First-principles data

With PET-OMat-S (machine-learned potential), we obtain for K₂LiP (R3m, #160) (remark: doubtful: it relaxed to a cell whose proportions differ from the given one's by over 8%) a modulus of rigidity (Hill average) of 7.94 GPa, a polycrystalline Young's modulus (Hill) of 18.92 GPa, a C11 of 35.54 GPa, a C12 of 10.44 GPa, a C13 of 3.38 GPa and a C33 of 8.93 GPa.
Calculations on Na₂ZrF₆ (P6̄2m, #189) with PET-MAD-S 1.6 (machine-learned potential) yield a modulus of rigidity (Hill average) of 32.47 GPa, a polycrystalline Young's modulus (Hill) of 84.36 GPa, a C11 of 111.7 GPa, a C12 of 57.15 GPa, a C13 of 33.62 GPa and a C33 of 159.2 GPa.
With MACE-MPA-0 (machine-learned potential), we obtain for MgCu₂SiSSe₃ (Cm, #8) a modulus of rigidity (Hill average) of 21.70 GPa, a polycrystalline Young's modulus (Hill) of 58.31 GPa, a ν (Hill average) of 0.343, an aggregate compressional wave velocity V_P of 4.602 km/s, a transverse elastic wave velocity in the polycrystal of 2.248 km/s and a Debye temperature from elastic constants of 269.6 K.
With PET-OMat-S+D3(BJ) (machine-learned potential), we obtain for B₂Al₂PAs₃ (Cm, #8) a modulus of rigidity (Hill average) of 63.64 GPa, a polycrystalline Young's modulus (Hill) of 154.6 GPa, a ν (Hill average) of 0.215, an empirically estimated Vickers hardness of 9.609 GPa, an aggregate compressional wave velocity V_P of 6.678 km/s and a transverse elastic wave velocity in the polycrystal of 4.024 km/s.
Calculations on Sr2Cu2Zn (Immm) with PET-OMAD-S (machine-learned potential) yield a modulus of rigidity (Hill average) of 13.52 GPa, a polycrystalline Young's modulus (Hill) of 35.14 GPa, a ν (Hill average) of 0.299, an aggregate compressional wave velocity V_P of 3.014 km/s, a transverse elastic wave velocity in the polycrystal of 1.613 km/s and a Debye temperature from elastic constants of 187.3 K.
With rVV10, we obtain for Al₄Se₃SH₄ (P1, #1) a modulus of rigidity (Hill average) of 11.41 GPa, a polycrystalline Young's modulus (Hill) of 28.11 GPa and a ν (Hill average) of 0.232.
With r²SCAN+D3(BJ), we obtain for Hf₂TaSe₄Te₂ (C2/m, #12) a modulus of rigidity (Hill average) of 22.11 GPa, a polycrystalline Young's modulus (Hill) of 53.21 GPa and a ν (Hill average) of 0.204.
With PET-MAD-S 1.6 (machine-learned potential), we obtain for Mg₆Pd₂Cu (P3̄m1, #164) a modulus of rigidity (Hill average) of 23.98 GPa, a polycrystalline Young's modulus (Hill) of 63.70 GPa, a C11 of 116.5 GPa, a C12 of 50.87 GPa, a C13 of 24.96 GPa and a C33 of 123.0 GPa.
Calculations on YRuSi (P4/nmm, #129) with PET-OMat-S (machine-learned potential) yield a modulus of rigidity (Hill average) of 53.93 GPa, a polycrystalline Young's modulus (Hill) of 136.7 GPa, a C11 of 202.2 GPa, a C12 of 71.81 GPa, a C13 of 59.29 GPa and a C33 of 125.0 GPa.
Calculations on CaMg₂CdO₄ (Cmmm, #65) with GGA-PBEsol yield a modulus of rigidity (Hill average) of 77.27 GPa, a polycrystalline Young's modulus (Hill) of 195.9 GPa, a frequency of the highest optical mode at Γ in the computed cell of 567.5 cm⁻¹, a ΔH_mix relative to CaMg₃O₄ (Cmmm) and CaCd₃O₄ (Cmmm) of 86.54 meV per atom, a ν (Hill average) of 0.268 and an aggregate compressional wave velocity V_P of 7.178 km/s.
With PET-OMAD-S (machine-learned potential), we obtain for Ti₃Rh (Pm3̄n, #223) (remark: doubtful: the cell is unstable against strain in DFT) a modulus of rigidity (Hill average) of 36.55 GPa, a polycrystalline Young's modulus (Hill) of 100.9 GPa, a C11 of 188.0 GPa, a C12 of 117.3 GPa, a C44 of 37.37 GPa and a ν (Hill average) of 0.381.
Calculations on Sn₅GeSi₂C₂ (Cm, #8) with PET-MAD-S 1.6 (machine-learned potential) yield a modulus of rigidity (Hill average) of 41.32 GPa, a polycrystalline Young's modulus (Hill) of 104.9 GPa, a frequency of the highest optical mode at Γ in the computed cell of 603.3 cm⁻¹, a ΔH_mix relative to Sn₅GeSi₄ (Imm2) and Sn₅GeC₄ (Imm2) of 65.81 meV per atom, a ν (Hill average) of 0.269 and an empirically estimated Vickers hardness of 6.240 GPa.